formula, symmetry, functional, mean energy of a set of vacancies [eV]
Zr2AlSi, Amm2, r2SCAN meta-GGA, 2.70
TmMn4Al8, "I4/mmm, #139", r2SCAN meta-GGA, 1.88
La2MgBi2, I4/mmm, r2SCAN meta-GGA, 1.04
Fe5Pd, "Cmmm, #65", r2SCAN meta-GGA, 1.73
MnRh6In5, "Cmmm, #65", r2SCAN meta-GGA, 1.01
Mn2FeSi, "F-43m, #216", GGA-PBEsol, 1.60
Sr2Au3Ge5, Ibam, r2SCAN meta-GGA, 0.42
ScFe10Si2, C2/m, r2SCAN meta-GGA, 1.83
Ta4NbGe3, I4/mcm, r2SCAN meta-GGA, 1.71
pentaniobium trisilicide, "I4/mcm, #140", r2SCAN meta-GGA, 2.08
La5IrSb2, "Pnma, #62", r2SCAN meta-GGA, 0.98
GdCu3Al2, "Cmmm, #65", r2SCAN meta-GGA, 1.62
Ca2Rh2Sb, "C2/c, #15", r2SCAN meta-GGA, 1.71
CaZnBi2, "I4/mmm, #139", r2SCAN meta-GGA, 0.42
C49 titanium disilicide, "Cmcm, #63", r2SCAN meta-GGA, 0.95
BaNi2Al9, "P6/mmm, #191", r2SCAN meta-GGA, 0.66
Th2Pd2Bi, P4/mbm, r2SCAN meta-GGA, 1.37
TmPtCuSi2, "P4/nmm, #129", r2SCAN meta-GGA, 1.50
bcc elemental iron, -, r2SCAN meta-GGA, 2.02
LaMg4Al2, Cmmm, r2SCAN meta-GGA, 1.25
YNiGa2, "Cmcm, #63", r2SCAN meta-GGA, 1.80
La2Zn7Ga, "P-4m2, #115", r2SCAN meta-GGA, 1.33
Mn5Ge3, "P63/mcm, #193", r2SCAN meta-GGA, 1.05
ScNb2Si2, "P4/mbm, #127", r2SCAN meta-GGA, 2.98